Simulation summary

## Si0.5Ge0.5(100)-(2×1) slab with one H adsorbed on each atom of the surface dimers, reaction Ge-H* + MoO2Cl2 → Ge-(MoO2Cl2·H)*, 1.22 nm² supercell, gas pressure 10 Pa
transition-state theory on r2SCAN+rVV10 results
remark: this method missed its lab check on sticking probabilities; one random arrangement of the alloy; with estimated vibrations
log10 of the frequency factor for reaction of the adsorbed molecule in s⁻¹ at 250 °C: 12.2
log10 of the rate constant from the adsorbed state in s⁻¹ at 250 °C: 2.9

## bare Ta(110), reaction MoF6 → MoF4* + F* + F* (in which further bonds part too), 1.23 nm² cell, gas at 10 Pa
transition-state theory on r2SCAN+rVV10 results
remark: this method missed its lab check on sticking probabilities; a higher saddle may lie on the way; a lower path may exist; from a constrained structure, not a true saddle; its electronic state is in doubt; other bonds change too; the adsorbed molecule has a nearly broken bond; the path was followed in a higher electronic state; with estimated vibrations
log10 of the frequency factor for reaction of the adsorbed molecule in s⁻¹ at 250 °C: 11.4
log10 of the rate constant from the adsorbed state in s⁻¹ at 250 °C: 10.9